Simulation summary

| Compound | System | Theory | Remark | Quadrupole coupling C_Q of ¹¹⁵In [MHz] |
|---|---|---|---|---|
| amorphous InGaZnO4 (a-InGaZnO4) | In atom (bonded to 5 O; to 6 O without the defect; 2.56 Å from the defect) at an O vacancy holding two H (charge 0; as two H on metals; the missing O was bonded to 3 In and 1 Ga; nearest metals Ga at 1.7 Å, In at 2.1 Å, In at 2.3 Å, In at 2.6 Å and Zn at 3.4 Å) | HSE06 on r2SCAN geometries | such values missed their lab check, which had only other elements; a learned potential made the glass | 155 |